Crystal	Space group	System	Method	Remark	Result
Ba2(BO3)Br	P-3m1	K on Ba's site, site 2d at 1/3 2/3 0.7, in the growth that favours it most	r2SCAN with HSE06 band edges	further charges may be stable	defect formation energy with E_F halfway between the VBM and CBM -0.31 eV
BaMg₂Sn₂	P4/nmm	-	r2SCAN+SOC	The undoped crystal's own electrons and holes change the coefficient by 10 μV/K or more up to 10²¹ per cm³ at 300 K, up to 10²¹ at 600 K and up to 10²¹ at 900 K, and the second set's often at heavier doping and lower temperature too. Those values, of which some even have their sign reversed, hang on the overlap, and on giving electrons and holes the same relaxation time. r2SCAN can close a real gap. HSE06 gives these bands no gap	Seebeck coefficient S of the undoped material at 600 K 3 μV K⁻¹
Cs₄AgAuSb₂	C2/m	-	r2SCAN+rVV10	-	electric field gradient V_zz at Au -49.6 ×10²¹ V/m²; η_Q(Au) 0.08; modulus of the gold nuclear quadrupole coupling e²Qq/h 656 MHz; highest-frequency Au NQR line 328 MHz
Na2PtIr2Se6	C2/m	-	r2SCAN meta-GGA	-	modulus of the iridium nuclear quadrupole coupling e²Qq/h 204 MHz; highest-frequency Ir NQR line 103 MHz
K₂AuAt	P2₁/m	-	r2SCAN+rVV10 shifted to the HSE06 gap	-	direct contribution to the absorption coefficient at 589 nm 17 per μm
CrRh₄Ga₃	R3̄m	-	r2SCAN+SOC	-	Cr orbital moment for magnetization along [0.50 1 0.39] 0.019 Bohr magnetons; Cr orbital moment for magnetization along [0.50 1 −0.08] 0.021 Bohr magnetons
Sr₂BiIrO₆	R3̄	-	r2SCAN meta-GGA	-	modulus of the bismuth nuclear quadrupole coupling e²Qq/h 20.0 MHz; highest-frequency Bi NQR line 3.33 MHz; electric field gradient V_zz at Ir -31.1 ×10²¹ V/m²; η_Q(Ir) 0.00; modulus of the iridium nuclear quadrupole coupling e²Qq/h 613 MHz; highest-frequency Ir NQR line 306 MHz
melt-quenched amorphous Sb₀.₃₈S₀.₆₂	-	-	r2SCAN+rVV10	-	mean coordination number (MCN) 2.395
Zn4InGaO7	P63/mmc	-	r2SCAN+SOC	-	undoped electrical conductivity over relaxation time at 900 K 0.00075 ×10¹⁸ per Ω m s
Mg2Pd4Pt2B	I4/mmm	-	r2SCAN meta-GGA	-	modulus of the palladium nuclear quadrupole coupling e²Qq/h 40.1 MHz; highest-frequency Pd NQR line 11.8 MHz; electric field gradient V_zz at Pt -11.8 ×10²¹ V/m²; η_Q(Pt) 0.00
Ba₃Pd₂Au₂Ge₄	Immm	-	r2SCAN meta-GGA	-	electric field gradient V_zz at Au 40.3 ×10²¹ V/m²; η_Q(Au) 0.19
VCo2Ni2	C2/m	-	r2SCAN+SOC	-	anisotropy constant K 0.35 MJ/m³; magnetic anisotropy ΔE 0.024 meV per magnetic atom; anisotropy field 1.1 T; dimensionless magnetic hardness (κ) 0.85; upper limit of the energy product 122 kJ/m³
Eu₃Au	Pnma	-	r2SCAN meta-GGA	-	electric field gradient V_zz at Au 15.3 ×10²¹ V/m²; η_Q(Au) 0.04; modulus of the gold nuclear quadrupole coupling e²Qq/h 202 MHz; highest-frequency Au NQR line 101 MHz
Pnma Bi₂S₃ (100)/Cc Cu₂GeSe₃ (010) heterojunction	-	-	r2SCAN+rVV10 with HSE06 band edges	this method missed its lab check	CBO (Bi₂S₃ relative to Cu₂GeSe₃) 0.08 eV
melt-quenched amorphous O₀.₆₆₆₇Hf₀.₃₃₃₃	-	Ag interstitial defect	HSE06 hybrid DFT	this method failed its lab check; a learned potential made the glass; the carrier often lies away from the defect	standard deviation of the (+3/+2) charge transition level above the VBM across sites 0.51 eV; standard deviation of the (+3/+1) charge transition level above the VBM across sites 0.23 eV
Ge(SeO₃)₂	P2₁/c	holes	HSE06+SOC	The holes are so heavy that they may hop rather than move in bands, which the calculation assumes	Seebeck coefficient S at T = 600 K and doping concentration 1e+18 cm⁻³ 823 μV K⁻¹; Seebeck coefficient S at T = 600 K and doping concentration 1e+19 cm⁻³ 624 μV K⁻¹; Seebeck coefficient S at T = 600 K and doping concentration 1e+20 cm⁻³ 426 μV K⁻¹; Seebeck coefficient S at T = 600 K and doping concentration 1e+21 cm⁻³ 229 μV K⁻¹